Q: What does transition-state theory on optB88-vdW//r2SCAN+rVV10 (no better than guessing on published processes) give for the initial uptake of methoxo(methyl)bis(methylcyclopentadienyl)hafnium with no inhibitor on non-crystalline WO3 bearing 4.1 surface OH per nm² to mimic the native oxide of W metal in comparison with non-crystalline SiO2 bearing 4.1 surface OH per nm² (p_precursor = 10 Pa) (remark: r2SCAN+rVV10 missed its lab check on sticking probabilities; first steps on ideal surfaces, not a film's selectivity; one patch of a glass that a learned potential made; the reference surface relaxed to a lower form; the slab has a lower form; this approach missed its lab check on selectivity; uptake on oxidised W may be too high)?
A: The log10(rate on oxidised W / rate on SiO2) at 150 °C is 0.0, the log10(rate on oxidised W / rate on SiO2) at 250 °C is 0.0 and the log10(rate on oxidised W / rate on SiO2) at 350 °C is 0.1.